crystal & symmetry & case & theory & remark & result \\
\hline
gaseous MoO2Cl2 & - & name: dichlorodioxomolybdenum & binary-encounter-Bethe (BEB) theory on Hartree-Fock orbitals with an ωB97M-V threshold & not checked against measurements; Hartree-Fock's electronic state may differ from DFT's & total electron-impact ionization cross section Q$_{ion}$(15 eV) 0.544 Å²; total electron-impact ionization cross section Q$_{ion}$(20 eV) 2.87 Å²; total electron-impact ionization cross section Q$_{ion}$(30 eV) 6.63 Å²; total electron-impact ionization cross section Q$_{ion}$(50 eV) 10.1 Å²; total electron-impact ionization cross section Q$_{ion}$(70 eV) 11.1 Å²; total electron-impact ionization cross section Q$_{ion}$(100 eV) 11.2 Å² \\
tetragonal SrTiO$_{3}$ & No. 140 & oxygen–strontium divacancy (V$_\text{O}$–V$_\text{Sr}$), charge +1, spin 1/2, on the O site with 4 Sr and 2 Ti at a mean 2.49 Å, about C1 symmetry, nucleus: Ti with 5 O at 1.76 to 1.93 Å, 1.93 Å from the atom with the most spin & r²SCAN on HSE06 geometries & this charge is never the stable one; some of the distortion may be the host's own & ⁴⁷Ti QCC 54.7 MHz; net unpaired spin inside the atomic Voronoi polyhedron -0.038 electrons \\
one Na atom on free-standing monolayer 1H-MoS2 with two neighbouring empty S columns & - & at the transition state for passing through & r²SCAN+rVV10 & - & magnitude of z relative to the sheet midplane 0.00 Å; net atomic charge of Na from Bader analysis 0.77 e; m$_{Hirshfeld}$(Na) 0.04 μB; total magnetization 1 μB; distance of closest approach between Na and Mo atoms 2.36 Å; distance of closest approach between Na and S atoms 2.73 Å \\
the first intermediate in the aqueous cleavage of the Si-O bond of SiH(OH)2-OSiH3 (a cluster model of hydrogen silsesquioxane) by HF with H3O⁺ & - & 3 further explicit waters, etchant at 1 mol/L, its parts already together, associative path; at this point: adduct & ωB97M-V/SMD//B3LYP-D4 & - & Wiberg bond index of the Si–O bond to the leaving group 0.51; partial charge on the central Si from IAO population analysis 1.69 e; IAO charge on the leaving O -0.99 e; Wiberg bond order of the new Si–F bond 0.48 \\
bare Rh(111) & - & surface Rh atom (bonded to 9 Rh, and to Ta of the adsorbate; 0.1 Å below the adsorbate-free surface's top heavy atom) beside intact adsorbed TaCl5, coverage 1.01 per nm² & RPBE ΔSCF on r²SCAN+rVV10 geometries & its lab check passed, but had no case like this & rhodium 3d5/2 electron binding energy below the Fermi level after calibration against a single experimental peak 306.99 eV; Rh 3d5/2 CLS relative to the substrate component -0.23 eV \\
organosilica glass (SiCOH) with Si:CH3 = 3:1 (model composition Si$_{30}$C$_{10}$O$_{55}$H$_{30}$) & - & one HF molecule, at the minimum-energy site of one simulation cell, centre 2.27 Å from the closest atom of the guest-free glass, closest contact H···O = 1.67 Å & r²SCAN on r²SCAN+rVV10 geometries & not checked against measurements; the glass is a bond-switching model & insertion energy (from the gas phase, negative when bound) -0.41 eV \\
Cl atom loss from gaseous SiCl(OH)$_{3}$ to form Si(OH)$_{3}$ & - & - & CCSD(T)//ωB97X-D3(BJ) & not checked against measurements & bond dissociation energy (BDE) at 0 K 5.09 eV \\
LaAlO$_{3}$ with the perovskite structure & - & biaxially strained (001) film, ε = 0%, space group P$\bar{1}$, pseudo-cubic frame with a ≤ b & LDA & not checked against measurements; its symmetry isn't settled & unit cell parameter a 3.748 Å; b 3.748 Å; cell length c 3.752 Å; volume per f.u. 52.71 Å3; mean angle subtended at a shared anion by adjacent octahedral cations 169.5 °; maximum absolute deviation of the lattice angles α, β, γ from 90° 0.2 ° \\
Ni on Pd's site in free-standing monolayer PdS2 (pentagonal) & - & - & rev-vdW-DF2 & such values missed their lab check & (0/-1) CTL above the VBM 1.70 eV; (0/-1) CTL below the CBM -0.40 eV; (0/-1) charge transition level relative to the vacuum level -4.08 eV \\
free pair of neutral helium and gold atoms & - & CM-frame energies, classical scattering off the repulsive wall of the lowest electronic state found & scalar-relativistic ωB97M-V & not checked against measurements & transport cross-section σ$_{tr}$ at E = 100 eV 1.74 Å²; transport cross-section σ$_{tr}$ at E = 300 eV 0.929 Å²; transport cross-section σ$_{tr}$ at E = 1000 eV 0.408 Å²; transport cross-section σ$_{tr}$ at E = 3000 eV 0.163 Å² \\
gas-phase ligand exchange Pt(MeCp)(CH3)3 + AlH(CH3)2 → PtH(MeCp)(CH3)2 + Al(CH3)3 & - & - & PW6B95-D3(BJ)//ωB97X-D3(BJ) & not checked against measurements & ΔH$_{TS}$ (298 K, singlet, step 2 of 2, vs. separated reactants) -1.4 kJ mol⁻¹ \\
gas-phase reaction AlH2(OEt) → AlH + EtOH & - & - & ωB97M(2)//PBE0-D3(BJ) & not checked against measurements & 298 K reaction enthalpy 250.5 kJ mol⁻¹ \\
amorphous In-Ga-Zn oxide (In:Ga:Zn = 2:1:3) & - & O atom (bonded to 3 In and 1 Zn; 3.34 Å from the defect) at interstitial H (charge -1; as a hydroxyl; nearest metals In at 2.5 Å, Zn at 2.7 Å, In at 2.8 Å, In at 2.8 Å and In at 3.1 Å) & HSE06 on r²SCAN geometries & such values missed their lab check; a learned potential made the glass; it may ionize in a larger cell; metals trap two of the electrons, and in HSE06 such forms are almost never as stable as charge +1; includes a lasting rearrangement of the glass & oxygen-17 quadrupolar coupling C_Q -4.25 MHz \\
SiH4 adsorbed on hydroxylated monoclinic HfO2(-111), with 2.3 terminal OH, 2.3 bridging OH and 2.3 H2O per nm² & - & coverage 0.76 per nm², intact & HSE06-D3//r²SCAN+rVV10 & not checked against measurements & E$_{slab}$+ads − E$_{slab}$ − E$_{ads}$,free -0.45 eV \\
SiOCH model surface of methylated a-SiO$_{2}$ (2.8 Si-CH$_{3}$/nm², 1.4 OH/nm²) & - & reaction CF3COOH → O2CCF3* + H* (opening one of the surface's Si-O bonds), surface cell area 1.45 nm², p = 10 Pa & transition-state theory on optB88-vdW//r²SCAN+rVV10 & r2SCAN+rVV10 missed its lab check on sticking probabilities; one patch of a glass that a learned potential made; the product can fall back, so it assumes a further step that takes 1 s; the slab may have a lower form; with estimated vibrations & log10(r$_{net}$ / s⁻¹) per site at 150 °C, competing reactions neglected -15.0; log10(r$_{net}$ / s⁻¹) per site at 250 °C, competing reactions neglected -14.9; log10(r$_{net}$ / s⁻¹) per site at 350 °C, competing reactions neglected -14.8; log10(r$_{net}$ / s⁻¹) per site at 450 °C, competing reactions neglected -14.7 \\
Cl substituting for Si at the coincidence interface of tetragonal MoSi2(110) with Ti(0001) & - & areal solute density 1/0.71 nm⁻², commensurate 4:9 surface cells, θ = 0.1°, ε(Ti) = 2.8%, 2.5% & r2SCAN & not checked against measurements; an idealized interface, with no sites tried inside the Ti; a lower structure may exist; a lower, rearranged form isn't counted; the conductor would break within itself first & free-surface segregation energy from a substitutional site in bulk MoSi2 (negative if bound) (solute on the Ti fracture surface) -6.40 eV \\
the reaction OCHNCHO* + O* → OCHNCO* + OH* on Cu(111) & - & - & harmonic transition-state theory on rev-vdW-DF2 & this method missed its lab check on barriers & log10 of the forward rate constant in s⁻¹ at 200 °C, per site at unit coverages -1.7; log10 of the forward rate constant in s⁻¹ at 300 °C, per site at unit coverages 0.9; log10 of the forward rate constant in s⁻¹ at 400 °C, per site at unit coverages 2.7; log10 of the backward rate constant in site⁻¹ s⁻¹ at 300 °C and unit coverages 2.9 \\
biaxially strained Cl-covered Si(001)-(2×1), ε = −1.5% & - & reaction GeH4(g) + Cl* → H* + GeH3Cl(g) (exchange with a surface group; the two bonds swap partners) at a surface Si atom, surface supercell of 2.29 nm² & rev-vdW-DF2//r²SCAN+rVV10 & not checked against measurements; includes a rearrangement after desorption & energy required to desorb the gaseous product -0.14 eV \\
missing oxygen atom in amorphous In-Zn oxide with an In-to-Zn atomic ratio of 1:2 & - & independent structural model 5 with 156 atoms & DD-PBE0 + transition-state theory with r²SCAN prefactors & a learned potential made the glass; not checked against measurements; the highest saddle's energy is only estimated & E$_{a}$ of defect diffusion in charge state +2, 100–400 °C 1.04 eV; lg(D$_{0}$ / cm² s⁻¹), charge state +2, Arrhenius fit over 100–400 °C -1.6 \\
w-Al$_{0.83}$Sc$_{0.17}$N:La with La at 16.7% of cation sites & - & zero stress, one Al$_{32}$Sc$_{8}$La$_{8}$N$_{48}$ special quasirandom structure (SQS), single-domain & r2SCAN & not checked against measurements & elastic stiffness C$_{11}$ 232 GPa; elastic stiffness C$_{12}$ 129 GPa; elastic stiffness C$_{13}$ 110 GPa; elastic stiffness C$_{33}$ 235 GPa; elastic stiffness C$_{44}$ 65 GPa \\
the gas-phase reaction Ba(OH)2 → Ba(OH) + OH & - & - & r²SCAN-D4//PBE0-D3(BJ) & not checked against measurements & enthalpy of bond dissociation at 298 K 434.6 kJ mol⁻¹ \\
non-crystalline Al$_{2}$O$_{3}$ bearing 7.2 fluorine atoms per nm² & - & etch step *AlF2 + HCl(g) → *AlF2-Cl + H (on 1 O) (HCl splitting its H-Cl bond), starting bonds around the site's Al atom, in Å: r(Al–F) = 1.65 and 1.72, r(Al–O) = 1.79 and 1.82, lateral cell area 1.11 nm² & r²SCAN+rVV10 & not checked against measurements; one patch of a glass that a learned potential made; one site of one small amorphous model; the surface is metastable, as it has a lower form & adsorption energy E$_{ads}$ before reaction (negative = exothermic) -0.68 eV; ΔE$_{rxn}$ from isolated reactants to product -0.28 eV \\
perovskite SrTiO3 with 6 Ba for Sr in 8 formula units & - & one quasi-random cell, stress-free, space group Cm, pseudocubic axes a ≤ b ≤ c, single domain at 0 K and fixed strain & LDA & the same calculation in r2SCAN+rVV10 missed its lab check; functionals disagree over twofold along one direction; the cell is polar, so this may be a frozen ferroelectric's response; omits the quantum motion that keeps real SrTiO3 non-polar & avg. static dielectric constant κ 150; static relative permittivity along the a axis 199; total (electronic + ionic) dielectric constant along b 126; static dielectric constant along c 126 \\
SiH$_{3}$(NiPr$_{2}$) on the hydroxylated (111) surface of cubic bixbyite Y$_{2}$O$_{3}$, 3.1 bridging OH nm⁻² & - & coverage 0.52 × 10¹⁴ cm⁻², molecular state & HSE06-D3//r²SCAN+rVV10 & not checked against measurements & E$_{slab}$+ads − E$_{slab}$ − E$_{ads}$,free -1.72 eV \\